TiNb2 in P63/mmc was studied in vdW-DF-cx (remark: doubtful: the cell and its end members may not have kept one structure), where its alloy formation energy referenced to the P6/mmm phases of titanium and niobium equals 1.948 meV per atom.